With DFT-r2SCAN, we obtain for Hf6RhSe2 (P-62m) a CIELAB lightness of 80, a CIELAB a* of 1, a CIE 1976 b* coordinate of 3 and a chroma C* of 3.
Calculations on Ba9Sb3N2 (P-3m1) with r2SCAN+rVV10 yield a per-atom electron population of the occupied Ba(5p) states of 6.0, a DOS-weighted average of E − E_F over occupied Ba 5p states of -14.65 eV, a per-atom electron population of the occupied Sb(5s) states of 1.8, a DOS-weighted average of E − E_F over occupied Sb 5s states of -9.29 eV, a per-atom electron population of the occupied Sb(5p) states of 4.8 and a DOS-weighted average of E − E_F over occupied Sb 5p states of -2.53 eV.
With DFT-r2SCAN, we obtain for AgZnF3 (Cmcm) an average electron effective mass of 0.49 m_0.
Calculations on RbMnAs (P4/nmm) with GW (G0W0 from r2SCAN) yield a theoretical direct band gap of 1.42 eV, a theoretical E_gap with SO coupling of 1.37 eV, a Z(VBM) of 0.73 and a CBM quasiparticle weight Z of 0.77.